DFT results

Hg2TeBr3 (P21/c) by r2SCAN+rVV10 shifted to the HSE06 gap → calculated onset–gap separation (E_onset − E_gap) 0.16 eV, threshold energy for direct absorption of 10 per micrometer 3.08 eV, linear absorption coefficient (direct transitions, 589 nm) 0.00 per μm, η_max of an ideal 0.5 μm thick solar cell (direct transitions only) 6.6 %